According to r²SCAN+rVV10, the (10-11) Al3C surface (space group R-3m) has a surface energy of 1.6 J/m².
According to r2SCAN, the (11-20) Zr30In5CBi18 surface (space group R-3m) has a surface energy of 0.9 J/m².
At the r²SCAN+rVV10 level, the (210) surface of PbCdBr4 (space group P212121) shows a surface energy of 0.2 J/m².
At the r2SCAN level, the (201) surface of Zr3RuOs2B3 (space group Pmma) shows a surface energy of 3.0 J/m².
According to r2SCAN, the (112) surface of CaNb2Ga4 (space group I4/mmm) has a surface energy of 1.4 J/m².
According to r2SCAN, the (001) NiIrAsSe3 surface (space group Pc) (remark: may be polar) has a surface energy of 0.8 J/m².
According to r2SCAN, the (110) BeGeN2 surface (space group Pna21) (remark: may be polar) has a surface energy of 2.2 J/m².
According to r2SCAN, the (001) CsZr14S12 surface (space group Cmmm) has a surface energy of 0.2 J/m².
According to r2SCAN, the (010) PdAu2 surface (space group Immm) has a surface energy of 1.3 J/m².
According to r2SCAN, the (010) MnFe2Al2 surface (space group Cmmm) has a surface energy of 1.9 J/m².
At the r²SCAN+rVV10 level, the (110) double perovskite Ba2MgMoO6 surface shows a surface energy of 1.3 J/m².
According to r²SCAN+U, the (10-14) alpha-diiron trioxide surface has a surface energy of 1.5 J/m². When Fe2O3 (haematite, R-3c) is measured, the mean surface energy is 1.357 J/m² (surface free energy in vacuo).
At the r2SCAN level, the (001) ordered inverse spinel magnesium indate surface (space group P4122) shows a surface energy of 1.4 J/m².
According to r2SCAN, the (100) FeSn3 surface (space group Cmce) has a surface energy of 0.4 J/m².
According to r2SCAN, the (001) surface of CsPt2Ge2 (space group Fmmm) has a surface energy of 0.3 J/m².
According to r2SCAN, the (21-31) surface of PdGa5Al3O14 (space group R3) (remark: may be polar) has a surface energy of 1.5 J/m².